Computed values

Crystal & Symmetry & System & Theory & Remark & Germanium-73 quadrupole coupling constant (QCC) [MHz] & Voronoi spin population of the atom [electrons] \\
\hline
alpha-quartz GeO$_2$ & P3$_1$21, trigonal & V$_{O}$–V$_{O}$, charge +1, spin 1/2, about C1 symmetry, nucleus: Ge with 3 O at 1.76 to 1.77 Å and 1 Ge at 2.56 Å, 2.56 Å from the atom with the most spin & PBEsol on HSE06 geometries & this charge is never the stable one & 20.8 & 0.174 \\
α-quartz SiO$_2$ & - & Ge$_{Si}$–Ge$_{Si}$, charge -1, spin 1/2, about C1 symmetry, nucleus: Ge with 4 O at 1.72 to 1.75 Å, part of the defect, 2.87 Å from the atom with the most spin & PBEsol on HSE06 geometries & this charge is never the stable one & 36.6 & 0.029 \\
α-Al$_2$O$_3$ & - & Ge$_{Al}$, charge -2, spin 1/2, about C3 symmetry, nucleus: Ge with 3 O at 2.05 Å, part of the defect and with the most spin & PBEsol on HSE06 geometries & this charge is never the stable one & 136 & 0.515 \\